{"compound": "K2Co(HPO3)2·2H2O", "space_group": "C2/m", "method": "r2SCAN+U", "largest spin moment within a sphere [μB]": 2.64}
{"compound": "monoclinic O6PtRuSr2", "space_group": "C2/m", "system": "99Ru nuclear gamma resonance (NGR) spectrum", "method": "r2SCAN meta-GGA", "isomer shift against Ru metal (Ru) [mm/s]": -0.29, "quadrupole coupling (Ru) [mm/s]": 0.72, "field gradient Vzz (Ru) [×10²¹ V/m²]": 9.35, "field gradient's asymmetry (Ru)": 0.52}